DFT results

According to r²SCAN, P_{S} (site 5 of 5) in ordered Cd0.6Zn0.4S (R3m) (5% P) (remark: doubtful: the moment doesn't fit the electron count, so bands are partly filled on this k-mesh) has a net spin moment of the cell of 0.557 μB and a largest spin moment on one atom of 0.098 μB. At the GGA-PBEsol level, Cl substituting for O (site 1 of 3) in a sheet of SnI2O6F2 (1 in 18) shows a net spin moment of the cell of 1 μB and a largest spin moment on one atom of 0.149 μB. According to DD-PBE0, Li_{Se} (site 1 of 2) in gamma-indium(II) selenide (R3m) (1 in 14) has a net spin moment of the cell of 1 μB and a largest spin moment on one atom of 0.075 μB. At the LDA level, Bi substituting for Te in Mg2TeCl2 (R-3m) (1 in 7) (remark: doubtful: the moment doesn't fit the electron count, so bands are partly filled on this k-mesh) shows a net spin moment of the cell of 0.556 μB and a largest spin moment on one atom of 0.148 μB. At the r²SCAN+D4 level, Cd_{Al} in AlSr3O4F (I4/mcm) (1 in 4) shows a net spin moment of the cell of 1 μB and a largest spin moment on one atom of 0.196 μB. According to WC, Cu substituting for Zn (site 1 of 3) in MgZn5O6 (P2) (1 in 10) has a net spin moment of the cell of 1 μB and a largest spin moment on one atom of 0.566 μB. According to HSE06, Si_{O} in rock-salt baria (Fm-3m) (3.7% Si) has a net spin moment of the cell of 2 μB and a largest spin moment on one atom of 0.463 μB. According to GGA-PBEsol, a neutral Si-on-Cu antisite in Cu2MnSiS4 (Pmn21) (32-atom cell) has a net spin moment of the cell of 19 μB and a largest spin moment on one atom of 4.062 μB. At the LDA level, neutral Al_{i} in Al7P2As3Sb2 (R3m) (56-atom cell) (remark: doubtful) shows a net spin moment of the cell of 0.000 μB and a largest spin moment on one atom of 0.000 μB. According to GGA-PBEsol, P_{O} (4-fold site) in M-fergusonite lutetium orthoniobate (6.25% P) has a net spin moment of the cell of 1 μB and a largest spin moment on one atom of 0.413 μB. At the LDA level, Au substituting for W in CaWO4 (I41/a) (1 in 8) shows a net spin moment of the cell of 3 μB and a largest spin moment on one atom of 0.685 μB. At the r²SCAN level, a neutral Fe vacancy in Ba3TiFe2O9 (P-3m1) (30-atom cell) shows a net spin moment of the cell of 10 μB and a largest spin moment on one atom of 2.524 μB. According to LDA, neutral Ga_{Se} (site 6 of 7) in AlGa7Se7S (P3m1) (48-atom cell) (remark: doubtful) has a net spin moment of the cell of 0.028 μB and a largest spin moment on one atom of 0.003 μB. According to TM, Te_{Nb} in ferroelectric lithium metaniobate (7.14% Te) has a net spin moment of the cell of 0.999 μB and a largest spin moment on one atom of 0.189 μB. According to Hartree-Fock, Al_{Pb} in pyrite-type plumbic oxide (1 in 16) has a net spin moment of the cell of 1 μB and a largest spin moment on one atom of 0.602 μB. At the TASK level, Ga_{Zr} in VZr2Hf2S10 (C2/m) (1 in 4) shows a net spin moment of the cell of 1 μB and a largest spin moment on one atom of 1.314 μB. At the GGA-PBEsol level, Ti_{Sc} in GaInScN3 (P-3m1) (1 in 8) (remark: doubtful) shows a net spin moment of the cell of 0.250 μB and a largest spin moment on one atom of 0.136 μB. According to mBEEF, Ir_{Hf} in HfS3 (hafnium trisulphide) (P21/m) (25% Ir) has a net spin moment of the cell of 1 μB and a largest spin moment on one atom of 0.416 μB. At the GGA-PBEsol level, Bi substituting for Pb in NiPbF6 (R-3) (1 in 4) (remark: doubtful: the moment doesn't fit the electron count, so bands are partly filled on this k-mesh) shows a net spin moment of the cell of 7.67 μB and a largest spin moment on one atom of 1.650 μB. At the GGA-PBEsol level, Sb_{Se} (next to 1 Cd and 3 Hg) in HgCd2SSe2 (P3m1) (1 in 8) (remark: doubtful: the moment doesn't fit the electron count, so bands are partly filled on this k-mesh) shows a net spin moment of the cell of 0.667 μB and a largest spin moment on one atom of 0.143 μB. At the HLE17 level, Ga_{V} in LuVO4 (lutetium vanadate) (C2/c) (1 in 4) shows a net spin moment of the cell of 2 μB and a largest spin moment on one atom of 0.693 μB. According to GGA-PBEsol, Cl_{Se} (site 2 of 2) in PdNa2Se2 (Cmc21) (8.33% Cl) (remark: doubtful: the moment doesn't fit the electron count, so bands are partly filled on this k-mesh) has a net spin moment of the cell of 0.778 μB and a largest spin moment on one atom of 0.150 μB. At the TASK level, Cu_{Fe} in FeLa2LiO6 (R-3) (1 in 4) (remark: not the ground state) shows a net spin moment of the cell of 9.002 μB and a largest spin moment on one atom of 2.797 μB. According to BEEF-vdW, Au_{Ge} (site 2 of 3) in calcium metagermanate wollastonite (1 in 6) has a net spin moment of the cell of 1 μB and a largest spin moment on one atom of 0.396 μB.